{"formula": "In2GaAlN4", "sg": "P3m1", "xc": "HSE06@PBE", "calculated band gap [eV]": 1.51}
{"formula": "Ni3Cu4", "sg": "I4/mmm", "case": "at 8 GPa", "xc": "r2SCAN", "net moment [μB per atom]": 0.15}